| formula | case | theory | remark | dipole moment μ [D] |
|---|---|---|---|---|
| gaseous TaF2 | name: tantalum difluoride | ωB97M-V without VV10//ωB97X-D3(BJ) | a ground state's spin is unsure | 0.00 |